Experiment gives ZnO (P63mc) an ionisation energy of 7.3 eV (n-type, depends on adsorbed gases). We ran r²SCAN+D3(BJ) on a (110)-oriented rock-salt ZnO surface (Fm-3m) (10.7 Å thick layer) and found that its valence band maximum below the vacuum level is 5.2 eV.

When a (100)-cut slab of Ga<sub>2</sub>Al<sub>3</sub>As<sub>5</sub> (~8 Å slab cut parallel to {110} of the cubic parent structure, with P occupying the outermost As sites) is calculated with DFT (PBEsol), the valence band maximum below the vacuum level is 5.4 eV.